Q: What does TASK give for CuAgP2N4 in I-4 (1/1 superlattice) (remark: doubtful)?
A: The direction-averaged hole mass m_h (harmonic mean) is 5.068 m_0.

Q: What does GGA-PBEsol give for cesium bromodichloride in R-3m?
A: The ΔH_f is -1.22 eV/atom.

Q: What does SOGGA11 give for Pd4Ag2ZnHg in Pmmm (3 + 3 superlattice)?
A: The density of states within about 0.4 eV of the Fermi energy is 0.276 states/eV per atom.

Task: estimate the Stillinger-Weber (force field) result for Zn2Cd2SeTe3 in R3m (2/2 superlattice).
Answer: incompressibility 51 GPa

Task: estimate the SevenNet-l3i5 (machine-learned potential) result for Al2Ga2Se3STe2 in Pm (2/2 superlattice).
Answer: volume 29.4 A^3/atom

Task: estimate the HSE06+D3 result for a 2D form of Sb2S2Te (bilayer, parallel stacking, S over Te).
Answer: cell length a 3.997 Å, average nearest-neighbor distance ⟨d_NN⟩ 2.755 Å, vertical height h between the lowest and highest atoms 16.64 Å and center-to-center interlayer distance 9.787 Å

Q: What does vdW-DF2 give for ZrTaV4 in F-43m (1/1 superlattice)?
A: The volume is 16.7 A^3/atom.

Q: What does r²SCAN give for Co2GaGe in Fm-3m?
A: The net magnetic moment μ is 0.35 Bohr magnetons per atom.

Q: What does MACE-MPA-0+D3(BJ) (machine-learned potential) give for BaSr2TeSeS in P1 (1/1 superlattice)?
A: The ΔH_f is -2.02 eV/atom.

Task: estimate the LDA result for L12 TiPd3 (remark: doubtful: the average over energy may be far from the value at the Fermi level itself, and can even change the other way).
Answer: density of states within about 0.4 eV of the Fermi energy 0.928 states/eV per atom

Task: estimate the HSE06 result for ordered AlSb0.5As0.5 in Cmmm (3/3 superlattice).
Answer: Sb–neighbour distance averaged over the 4 closest atoms 2.648 Å

Q: What does rev-vdW-DF2 give for 2H-tungsten(IV) telluride?
A: The volume is 25.5 A^3/atom.